Computed values

G0W0 from r2SCAN + r2SCAN relaxation energies predicts that a molybdenum interstitial in beta-silicon carbide (remark: a lower state may be missing; less sure for a partly filled d or f shell; an unsure finite-size correction; not converged with the cell's size; not checked against measurements) has an E(2+/3+) - E_VBM of 0.68 eV.

HSE gives phosphorus incorporated on the oxygen sublattice in low quartz (silica) (remark: the host's gap may be too narrow; not checked against measurements) an E(2+/3+) - E_VBM of 1.12 eV, an E_CBM - E(2+/3+) of 6.70 eV, an E(1+/2+) - E_VBM of 1.93 eV, an E_CBM - E(1+/2+) of 5.89 eV, an E(0/1+) - E_VBM of 2.26 eV and an E_CBM - E(0/1+) of 5.56 eV.

HSE gives an adatom of H on free-standing monolayer WS2 (2H) under 2% biaxial compression (remark: such values missed their lab check) an E(1−/0) - E_VBM of 2.06 eV, an E_CBM - E(1−/0) of 0.49 eV and a position of the 0/-1 defect transition level relative to E_vac of -3.97 eV.

rev-vdW-DF2 gives Fe on Mo's site in free-standing monolayer 2H-MoSe2 (remark: such values missed their lab check) an E(1−/0) - E_VBM of 1.22 eV, an E_CBM - E(1−/0) of 0.28 eV, a position of the 0/-1 defect transition level relative to E_vac of -4.32 eV, an E(2−/1−) - E_VBM of 2.22 eV, an E_CBM - E(2−/1−) of -0.72 eV and a position of the -1/-2 defect transition level relative to E_vac of -3.32 eV.

HSE predicts that a cobalt interstitial in 3C-gallium phosphide (remark: a lower state may be missing; less sure for a partly filled d or f shell; a charge may not be stable; this method missed its lab check) has an E(1−/0) - E_VBM of 2.23 eV and an E_CBM - E(1−/0) of 0.03 eV.

HSE predicts that hafnium incorporated on the boron sublattice in h-boron nitride (remark: spin-orbit coupling matters here, and is left out; less sure for a partly filled d or f shell; the host's gap may be too narrow; this method missed its lab check) has an E(0/1+) - E_VBM of 3.88 eV, an E_CBM - E(0/1+) of 1.63 eV, an E(1−/0) - E_VBM of 4.71 eV and an E_CBM - E(1−/0) of 0.80 eV.

G0W0 from r2SCAN + r2SCAN relaxation energies gives rhodium incorporated on the zinc sublattice in wurtzite zinc oxide (remark: less sure for a partly filled d or f shell; a charge may not be stable; an unsure finite-size correction; the host's gap may be too narrow; a doubtful quasiparticle; not converged with the cell's size; not checked against measurements) an E(2+/3+) - E_VBM of 0.22 eV.

rev-vdW-DF2 predicts that germanium atom replacing tungsten in a free-standing 2H-WSe₂ monolayer (remark: such values missed their lab check) has an E(2−/1−) - E_VBM of 1.66 eV, an E_CBM - E(2−/1−) of -0.06 eV and a position of the -1/-2 defect transition level relative to E_vac of -3.65 eV.